Calculations on InGaZnO4 (R3m) with P on 11.1% of the Zn sites (1.4×10²¹ cm⁻³) (crystal with Ga and Zn in separate layers, periodic array of neutral dopants, at the undoped r2SCAN lattice, site symmetry m, no spin-orbit coupling) with TASK on r2SCAN geometries (remark: not checked against measurements; the host is distorted throughout the cell; another form is close in energy, and other methods may prefer it) yield a height of the Fermi level above the conduction band bottom of 1.021 eV.
With r²SCAN, we obtain for Si-doped GaAlAs₂ (P-4m2, 3.12% of Ga sites substituted, 3.4×10²⁰ cm⁻³) (atomically ordered alloy, neutral dopants on a regular lattice, r2SCAN cell of the dopant-free crystal, SOC off) (remark: not checked against measurements; the sampled k-points may miss some valleys) a height of the Fermi level above the conduction band bottom of 0.344 eV.
Calculations on cubic ZnS (F-43m) containing 1.6×10²¹ cm⁻³ substitutional Al on Zn sites (6.25% site fraction) (neutral dopants in a periodic supercell, undoped r2SCAN lattice parameters, without SOC) with r²SCAN (remark: not checked against measurements; the Fermi level is uncertain; the sampled k-points may miss some valleys) yield a height of the Fermi level above the conduction band bottom of 1.159 eV.
With r²SCAN, we obtain for In-site-doped In₂O₃ (Ia-3) with [Zr]/([Zr] + [In]) = 1.56% (4.8×10²⁰ cm⁻³) (neutral dopants periodically arranged on sites of symmetry 2 with 6-fold oxygen coordination, undoped lattice constants from r2SCAN, SOC omitted) (remark: not checked against measurements; another form is close in energy, and other methods may prefer it) a height of the Fermi level above the conduction band bottom of 0.825 eV.